Computed values

[r2SCAN+rVV10] ZnInCl₃ [No. 9]: electron effective mass along a direction 7° from [101] = 1.1 mₑ, electron mass parallel to the b-axis = 1.3 mₑ, electron effective mass along a direction 18° from [101̄] = 5.2 mₑ
[r²SCAN] Rb₂NaCu₂F₇ [No. 139]: NN Cu–F separation = 1.90 Å, NN Na–F separation = 2.73 Å, NN Rb–F separation = 2.85 Å
[r2SCAN+rVV10] Bi₃AlS₆ [No. 36]: average electron effective mass = 0.44 mₑ
[r²SCAN] La₂EuB₂N₄ [No. 71]: V/N = 14.1 Å3/atom
[r²SCAN] RbAc(SeO₃)₂ [No. 9]: energy above the convex hull = 6 meV/atom, crystal binding energy relative to isolated atoms = 4.56 eV/atom, ρ_calc = 4.93 g/cm3, E_form (SOC) = -1.921 eV/atom
[r²SCAN] NiPt₂Zn [No. 123]: ΔH_f = -0.36 eV/atom
[r²SCAN] Ca₂Mg₅P₃N₂ [No. 139]: ε_2^inter(0.5 eV) = 18, ε_2^inter(0.75 eV) = 9.5, ε_2^inter(1 eV) = 6.3, ε_2^inter(1.25 eV) = 3.6, ε_2^inter(1.5 eV) = 2.3, ε_2^inter(2 eV) = 0.51
[r2SCAN+rVV10] LaPtSb [No. 156]: avg. Bader vol. (La) = 22.0 Å3, avg. Bader vol. (Pt) = 27.2 Å3, avg. Bader vol. (Sb) = 26.6 Å3
[r²SCAN] NiRh₂Pd₂ [No. 164]: NN Ni–Pd separation = 2.60 Å, shortest Rh–Rh bond length = 2.66 Å
[r²SCAN] Sc₄GeCBi [No. 63]: zz component of the Ge electric-field-gradient tensor in its principal axis system = -4.19 ×10²¹ V/m², asymmetry parameter of the electric field gradient at Ge = 0.04, Ge quadrupolar coupling magnitude = 19.8 MHz, highest pure quadrupole resonance frequency of germanium = 3.31 MHz, zz component of the C electric-field-gradient tensor in its principal axis system = 0.56 ×10²¹ V/m², asymmetry parameter of the electric field gradient at C = 0.04
[r²SCAN] AgAuGa [No. 187]: N(E_F) with SOC = 0.30 per eV per atom
[r²SCAN] ErRh4B4 [P42/nmc]: intensity reflection coefficient at 450 nm = 53 %, intensity reflection coefficient at 550 nm = 51 %, intensity reflection coefficient at 633 nm = 54 %, intensity reflection coefficient at 650 nm = 55 %
[r²SCAN] Ba2AgZn2 [Amm2]: CIE L* = 82, a* = -3, CIELAB yellow-blue coordinate b* = -1, chroma C* = 3
[r²SCAN] TiCo₃Ga₂ [No. 123]: CIE L* = 76, a* = 1, CIELAB yellow-blue coordinate b* = -1, chroma C* = 1
[r2SCAN+rVV10 shifted to the HSE06 gap] Ba3ScSb3 [P21/c]: refractive index n_b at 589 nm = 3.28, refractive index (589 nm, 49° from c) = 3.33, principal refractive index at 589 nm (40° from a) = 3.69
[r2SCAN+rVV10] NaZn2(SO3)2(OH)·H2O [P-1]: B/G = 2.24, longitudinal sound velocity = 5.04 km s⁻¹, sound velocity v_T (shear mode) = 2.67 km s⁻¹, Debye velocity = 2.98 km s⁻¹, Debye characteristic temperature = 401 K, κ_L,min = 1.2 W/(m K)
[r²SCAN] TaNbNiP [No. 11]: zz component of the P electric-field-gradient tensor in its principal axis system = 0.65 ×10²¹ V/m², asymmetry parameter of the electric field gradient at P = 0.76
[r2SCAN+rVV10] orthorhombic TcF₆: average electron effective mass = 9.30 mₑ
[r²SCAN] K₇SrBi₂B₁₅O₃₀ [No. 155]: ρ_calc = 2.99 g/cm3
[r²SCAN] Sc₁₀As₃P₃ [No. 189]: magnetic moment = 0.00 μ_B/atom
[r2SCAN+rVV10] ZrCl [No. 164]: avg. Bader vol. (Zr) = 19.7 Å3, avg. Bader vol. (Cl) = 24.6 Å3
[r²SCAN] Ca₃Au₇Ga₄ [No. 12]: electron occupation of the 5d subshell per gold atom = 9.7, occupied Au 5d band center relative to the Fermi level = -4.97 eV, electron occupation of the 4s subshell per gallium atom = 1.5, occupied Ga 4s band center relative to the Fermi level = -6.56 eV, electron occupation of the 4p subshell per gallium atom = 2.7, occupied Ga 4p band center relative to the Fermi level = -3.24 eV
[HSE] Ag₄Se₂S [No. 12]: calculated E_g = 0.00 eV
[r²SCAN] ZrTi2Co [P4/mmm]: intensity reflection coefficient at 450 nm = 55 %, intensity reflection coefficient at 550 nm = 57 %, intensity reflection coefficient at 633 nm = 57 %, intensity reflection coefficient at 650 nm = 58 %